First-principles data

RPBE-D3//r2SCAN+rVV10 run on SiMe3Cl adsorbed on bare 4H-SiC(11-20), coverage 0.93 per nm², intact (remark: the same calculation in r2SCAN+rVV10 missed its lab check; at best metastable, as a reacted form is lower in r2SCAN+rVV10) finished: E_ads (negative for stable adsorption) = -0.77 eV
r2SCAN+rVV10 on rev-vdW-DF2 geometries run on adsorbate-free RuAl(110), ordered monolayer of the thiol C12H23F3S (R-SH → RS* + ½ H2, R = 12,12,12-trifluorododecyl), 3.99 molecules per nm², 1 per cell (remark: this kind of calculation missed its lab check; r2SCAN+rVV10's magnetism here may be an artefact; such changes were mostly too negative) finished: work function shift relative to the uncoated surface = -0.04 eV
RPBE on rescaled rev-vdW-DF2 geometries run on In substituting for one Ti atom 0.6 Å beneath the Si/Ti-terminated (131) surface of C54 TiSi2, axes a < b < c, In relaxes off the site (remark: the same calculation in rev-vdW-DF2 missed its lab check on pure metals) finished: In-on-Ti defect formation energy E_f (chemical potentials: gas-phase InH3 − 3/2 H2 for In, elemental solid for Ti) = 0.56 eV, segregation energy relative to the equivalent site 4.6 Å below the surface (negative if this site is favored) = -1.47 eV
r2SCAN ΔSCF on r2SCAN+rVV10 geometries run on bare monoclinic-phase ZrO2 (-111) substrate, C atom (bonded to O and 2 C, and to O of the surface) of intact adsorbed acetone, coverage 0.75 per nm² (remark: not checked against measurements; a bond of the surface opens) finished: core-level C 1s binding-energy shift (relative to C bonded to O and 2 C in gaseous acetone) = -1.15 eV, initial-state part of the C 1s shift (relative to C bonded to O and 2 C in gaseous acetone) = 0.84 eV, final-state (screening) part of the C 1s shift (relative to C bonded to O and 2 C in gaseous acetone) = -1.99 eV
r2SCAN+rVV10 run on bare wurtzite ZnO(10-10), reaction H2O → OH* + H* (dissociative adsorption), 1.34 nm² cell finished: saddle-point distance R(H···O) of the bond formed in the reaction = 1.25 Å, saddle-point distance R(O···Zn) of the bond formed in the reaction = 1.98 Å, saddle-point distance R(H···O) of the bond broken in the reaction = 1.20 Å, transition-state ν_imag (lower bound) = 774 cm-1
transition-state theory on HSE06-D3(BJ)//r2SCAN+rVV10 with a ωB97M-V cluster correction run on amorphous SiO2 with 1.4 × 10¹⁴ free OH groups/cm², etch step (*O)SiF3 + HF(g) + H2O(g) → *OH + H2O(g) + SiF4(g) (HF breaking the last Si-O back bond, with H2O as the proton's relay; once the site has reacted with 2 HF), at the Si that starts bonded to F at 1.56, F at 1.57, F at 1.58 and O at 1.59 Å, whose 1.59 Å bond breaks, 1.45 nm² cell (remark: r2SCAN+rVV10 missed its lab check on barriers; one patch of a glass that a learned potential made; one site of one small amorphous model; the products lie above the transition state; the surface is metastable, as it has a lower form) finished: log10 of the rate constant in s⁻¹ for reaction from the adsorbed state at 25 °C = 3.7, log10 of the rate constant in s⁻¹ for reaction from the adsorbed state at 250 °C = 6.8, log10 of the rate constant in s⁻¹ for reaction from the adsorbed state at 600 °C = 8.5
rev-vdW-DF2 run on clean rutile TiO2(110), ordered monolayer of the phosphonic acid C12H11O3P (R-PO(OH)2 → RPO3H* + H*, R = biphenyl-4-yl, H* on a surface anion), 2.61 molecules per nm², 1 per cell (remark: this kind of calculation missed its lab check; sensitive to the slab's thickness; such tilts were far too large) finished: tilt angle of the tails relative to the surface normal = 55 degrees
HSE06 on r2SCAN geometries run on amorphous In-Ga-O with In:Ga = 1:5, H atom (neighbours Ga at 1.54 Å (which has 3 O), In at 2.43 Å (3 O); nearest O at 2.62 and 2.68 Å) at an O vacancy holding one H (charge -1; as H on metal; the missing O was bonded to 1 In and 2 Ga; nearest metals In at 1.8 Å, Ga at 2.0 Å, Ga at 2.2 Å, Ga at 3.3 Å and Ga at 3.5 Å) (remark: such values missed their lab check, which had only other elements; a learned potential made the glass; metals trap two of the electrons, and in HSE06 such forms are almost never as stable as charge +1) finished: ²H quadrupole coupling constant C_Q = 0.081 MHz, η (EFG) = 0.11
rev-vdW-DF2 on r2SCAN+rVV10 geometries run on a-As2Se3, one N2 molecule, at one cell's lowest site, centred 3.27 Å from the nearest atom of the undisturbed glass, closest contact N to Se 3.38 Å (remark: not checked against measurements; a learned potential made the glass) finished: solution energy E_sol (gas-phase reference, negative = bound) = -0.17 eV
r2SCAN ΔSCF run on AlN, Y_Al–Si_Al pair, charge +1, atom: Y with 5 N at 2.15 to 2.88 Å, part of the defect (remark: such values missed their lab check, which had only other elements) finished: Y 3d binding energy minus that of yttrium substituting for aluminum in charge state 0 = 0.59 eV, initial-state term of ΔE_B(Y 3d) (reference: Y on the Al site, defect charge 0) = 0.59 eV, final-state contribution to the Y 3d core-level shift relative to Y on the Al site in charge state 0 = 0.00 eV
r2SCAN on HSE06 geometries run on monoclinic HfO2 in #14, S_O–Ba_Hf pair, charge -1, spin 1/2, on the O site with 3 Hf at a mean 2.08 Å, about C1 symmetry, nucleus: O with 3 Hf at 2.06 to 2.25 Å and 1 S at 2.31 Å, 2.31 Å from the atom with the most spin (remark: this charge is never the stable one) finished: e²qQ/h for ¹⁷O = -3.08 MHz, N↑ − N↓ in the atom's Voronoi cell = 0.282 electrons
HSE06 on r2SCAN geometries run on GaN in #186, V_Ga at the perfect basal screw dislocation, Burgers vector 1/3⟨11-20⟩, line along ⟨11-20⟩, core structure: shuffle set, in the middle of a six-membered ring, one defect per 12.7 Å of line (remark: not checked against measurements) finished: lowest-formation-energy charge state in the dislocation core, E_F at midgap = 0.00 e, ground-state charge of the defect in bulk material away from the dislocation, E_F at the middle of the band gap = -1 e, (+3/+2) transition level above the bulk valence band maximum for the defect at the dislocation core = 1.04 eV, (+2/0) transition level above the bulk valence band maximum for the defect at the dislocation core = 1.20 eV, (0/-1) transition level above the bulk valence band maximum for the defect at the dislocation core = 1.98 eV, (-1/-3) transition level above the bulk valence band maximum for the defect at the dislocation core = 2.58 eV
one-shot HSE06 on r2SCAN+rVV10 orbitals and geometries run on P-3m1 hexagonal La2O3 (0001) film, free-standing, 6 cation layers, indexed on a 3.9 × 3.9 × 6.1 Å cell, 2×2 cell, bare, doped with 1 Si for La and 1 N for O per 53 Å² cell, dopants in the middle layers (remark: not checked against measurements) finished: solution energy (taking up α-cristobalite and NH3 and giving off hexagonal La2O3 and H2O) = 3.221 eV per Si
optB86b-vdW on r2SCAN geometries run on PtAl2 in Fm-3m, dissolved Cr, rich limits set by the pure elements or spontaneous vacancies, ignoring other compounds (remark: the same calculation in r2SCAN missed its lab check) finished: activation energy for Al-vacancy-mediated diffusion at equilibrium under Pt-rich conditions, referenced to the most stable site = 1.93 eV, equilibrium activation energy for diffusion by the Al vacancy mechanism, relative to its most stable site (Al-rich limit) = 3.67 eV
PBEsol at r2SCAN's lattice run on TeZn, P_Te–Cl_Te pair, charge 0, Cs symmetry, local vibrational mode: the highest of 9, mainly a stretch of Zn-P finished: harmonic wavenumber for a supercell of 64 lattice sites with single-k-point sampling = 363 cm-1
DFT (PBEsol) run on bare Ru(0001), band of the antisymmetric Ru-N stretch of NH bonded to three Ru (2 modes per cell) at the reacting site after the step NH2* → NH* + H* (earlier: NH2 is adsorbed alone), 1.0 nm² cell (remark: not checked against measurements; the product may have lower forms) finished: absolute IR intensity A per cell (E-field perpendicular to the surface) = 0.0 km/mol
r2SCAN meta-GGA run on amorphous Ga-Zn-O with Ga:Zn = 1:5, O atom (bonded to 4 Zn; 3.13 Å from the defect) at an O vacancy holding two H (charge 0; as two H on metals; the missing O was bonded to 4 Zn; nearest metals Zn at 2.0 Å, Zn at 2.1 Å, Zn at 2.4 Å, Zn at 2.8 Å and Zn at 2.9 Å) (remark: such values missed their lab check; a learned potential made the glass; includes a lasting rearrangement of the glass) finished: ¹⁷O quadrupolar coupling constant C_Q = 2.07 MHz, η (EFG) = 0.45
r2SCAN meta-GGA run on amorphous In-Ga-O with In:Ga = 2:1, In atom (bonded to 5 O and 1 H; to 6 O without the defect; 2.02 Å from the defect) at an O vacancy holding one H (charge +1; as H on metal; the missing O was bonded to 3 In and 1 Ga; nearest metals In at 2.2 Å, In at 2.2 Å, In at 2.2 Å, Ga at 2.3 Å and Ga at 4.0 Å) (remark: not checked against measurements; a learned potential made the glass; without the cell's charged background, about 0.2 eV higher per unit of positive charge; with the core hole its sign may differ) finished: In 1s binding energy shift without final-state effects, relative to the In average in the defect-free film = 0.45 eV, initial-state In 1s core-level binding energy shift relative to the same atom in the defect-free structure = 0.39 eV
r2SCAN ΔSCF run on W(110)/amorphous HfO2/W(110) with an excess of 6.2 O atoms nm⁻², O atom (bonded to 1 Al at 1.82 Å, 1 Hf at 2.05 Å and 1 W at 2.12 Å; bonded to the added Al; 1.3 Å outside the electrode's outer plane) at Al on W's site (in the electrode's outer plane) in a stack (remark: atoms' shifts narrowly missed their lab check; one small model of the interface; the stack has a lower, rebuilt form) finished: O 1s core-level shift relative to the same atom in the defect-free structure = -0.22 eV
HSE06 on r2SCAN geometries run on InP in #216, undissociated screw dislocation, Burgers vector 1/2⟨110⟩, line along ⟨110⟩, lowest core structure found, dipole array with cores 20 Å apart (remark: this method missed its lab check) finished: E_HOMO − E_VBM(bulk), with bulk E_g = 1.36 eV = 0.38 eV, lowest unoccupied level relative to the bulk VBM (bulk band gap 1.36 eV) = 1.29 eV
optB86b-vdW on r2SCAN geometries run on B2Hf in #191, Nb dissolved, rich limits set by the pure elements or spontaneous vacancies, ignoring other compounds (remark: the same calculation in r2SCAN missed its lab check; may not be converged with the cell's size; this route is in doubt) finished: equilibrium activation energy for diffusion by the Hf vacancy mechanism, relative to its most stable site (Hf-rich limit) = 11.41 eV, activation energy for Hf-vacancy-mediated diffusion at equilibrium under B-rich conditions, referenced to the most stable site = 8.29 eV
r2SCAN meta-GGA run on ordered Ga0.875Al0.125As in #216, vanadium at the Al position, an ordered alloy finished: N_unpaired (q = 0) = 2, N_unpaired (q = -1) = 3, on-site magnetic moment of V in the 0 charge state, integrated over the PAW sphere = 1.94 μB, on-site magnetic moment of V in the -1 charge state, integrated over the PAW sphere = 2.33 μB
rev-vdW-DF2 run on SiH3SiH2SiH2 on Si-terminated TaSi2(10-12) with a preadsorbed CH3 density of 7.9 × 10¹⁴ cm⁻², 1.53 nm² cell (remark: this method missed its lab check on clean surfaces; the surface itself rearranges; the layer rearranges into a higher form than its reference, and a lower one may exist; the layer has a lower arrangement that the search missed) finished: formation energy (reference species: SiH4(g), H2(g)) = 0.12 eV
PBEsol + defect scattering theory run on SiTi in #62, V_Ti–C_i pair, in a hole beside the vacant site (remark: not checked against measurements; only the initial slope, as a whole at.% may add far less) finished: average residual resistivity per at.% over crystal directions, dilute limit = 97.0 μΩ cm per at.%
r2SCAN meta-GGA run on amorphous Ga-Zn-O with Ga:Zn = 5:1, O atom (bonded to 2 Ga and 1 Zn; 3.47 Å from the defect) at an O vacancy with one H 2.2 Å away (charge -1; as H on metal; the missing O was bonded to 2 Ga and 1 Zn; the metals nearest to the vacant site are Ga at 1.4 Å, Ga at 1.6 Å, Zn at 2.4 Å, Ga at 2.7 Å and Zn at 3.1 Å) (remark: not checked against measurements; a learned potential made the glass; metals trap two of the electrons; without the cell's charged background, about 0.2 eV higher per unit of positive charge; with the core hole its sign may differ) finished: O 1s binding energy shift without final-state effects, relative to the O average in the defect-free film = -0.68 eV, initial-state O 1s core-level binding energy shift relative to the same atom in the defect-free structure = -0.18 eV
r2SCAN+rVV10 on r2SCAN geometries run on an extra Fe atom in amorphous Si3N4, charge 0, mean over cells' lowest sites (remark: not checked against measurements; a learned potential made the glass; the guest binds to a flaw of the glass in some cells; charge or spin leaves the guest in some cells; an electronic state is unsure) finished: incorporation energy with respect to bulk Fe = 1.30 eV, solution energy (atomic Fe reference) = -3.58 eV
PW6B95-D3(BJ)//ωB97X-D3(BJ) run on the gas-phase ligand exchange ScBr3 + SiCl4 → ScBr2Cl + SiBrCl3 (remark: not checked against measurements) finished: enthalpy of activation at 298 K (singlet pathway, from separated reactants) = 35.4 kJ/mol
DFT (PBEsol) run on interfacial diffusion of Mn at the Cu(111)/TaN(0001) coincidence interface with Ta-terminated WC-type TaN, matched at 4:3 surface cells, rotated by 30°, TaN strained by -0.6% and -0.6% (remark: the same calculation in r2SCAN missed its lab check; an idealized interface) finished: migration energy of the Mn–vacancy pair on Cu sites along [-101] = 0.58 eV, migration energy of the Mn–vacancy pair on Cu sites along [1-21] = 0.58 eV
HSE06 (relaxed in HSE06) run on V_O filled by one H in amorphous In-Sn-O, In:Sn = 5:1, Fermi level at the conduction band minimum, against ½O2 and ½H2 (remark: a learned potential made the glass; not checked against measurements) finished: site-to-site standard deviation of the formation energy in charge state +1 = 0.47 eV
r2SCAN-D4//ωB97X-D3(BJ) run on pre-reactive complex for the protonolysis reaction BBr2OH + H2O → BBr(OH)2 + HBr in the gas phase, singlet (remark: not checked against measurements) finished: H(298 K) − ΣH(free reactants, 298 K) = -36.5 kJ/mol
r2SCAN+rVV10 run on InN(000-1)-(2×2)-In_ad, clean surface, reaction AlCl3(g) → AlCl2* + Cl* (dissociative adsorption; AlCl2 goes to the N rest atom and Cl to the In adatom) at an adatom and the nearest rest atom (bare In and bare N), 1.30 nm² cell (remark: the saddle may be that of another motion) finished: TS distance between the Al and N atoms that become bonded = 1.78 Å, TS distance between the Cl and In atoms that become bonded = 2.34 Å, transition-state interatomic distance of the Al–Cl bond broken in the reaction = 5.14 Å, lower bound on the magnitude of the imaginary frequency at the transition state = 67 cm-1
r2SCAN on r2SCAN+rVV10 geometries run on bare Ta(110) slab, Hf atom (bonded to 3 N, H and C, and to Ta of the surface) of intact adsorbed HfCp(NMe2)3, coverage 0.81 per nm² (remark: partly dissociated, with a bond stretched by over 18%) finished: ground-state Bader charge of Hf = 1.94 e, Q_Bader of Hf (final state, incl. core-hole charge) = 1.54 e, Bader electrons gained by the adsorbate upon core-hole creation (overestimates the charge transfer) = 1.20